Computed values

We ran SevenNet-l3i5+D3(BJ) (machine-learned potential) on ordered Mg0.2Hg0.2Zn0.6S (space group R3m, rhombohedral) and found that its elastic constant C44 is 17.66 GPa.

When SmLa (space group P4/mmm, tetragonal) is calculated with SevenNet-0 (machine-learned potential), the volume is 36 Å³/atom.

We ran r²SCAN+rVV10 on ordered Ge0.125Si0.875C (space group P3m1, trigonal) (+1% uniaxial strain along [0001]) and found that its hole mass (harmonic mean over directions) is 0.585 m_e, its energy relative to the unstrained cell is 1.767 meV/atom and its uniaxial stress, positive in tension is 5.476 GPa.

We ran SevenNet-0 (machine-learned potential) on ordered Hf0.5Zr0.5NbO4 (space group C222, orthorhombic) and found that its shear modulus (Hill average) is 27.33 GPa, its Young's modulus (Hill average) is 77.40 GPa, its Poisson's ratio (Hill average) is 0.416, its longitudinal speed of sound in a polycrystal is 5.730 km/s, its transverse speed of sound in a polycrystal is 2.174 km/s and its elastic Debye temperature is 304.9 K.

We ran r2SCAN on ScNbH2 (space group Pmmm) (+1.2% biaxial strain in the (100) plane) and found that its density of states within about 0.2 eV of the Fermi level is 0.381 states/eV per atom.

We ran PBE on calcium zirconate (CaZrO3) (space group P4mm, tetragonal) and found that its electron effective mass is 0.67 m_e.

We ran PBE on stannite Cu2MnSnSe4 (space group I-42m) and found that its volume is 24 Å³/atom.

When ordered In0.5GaAl0.5O3 (space group Cm, monoclinic) (+3% uniaxial strain along [010]) is calculated with SevenNet-l3i5 (machine-learned potential), the volume is 12 Å³/atom.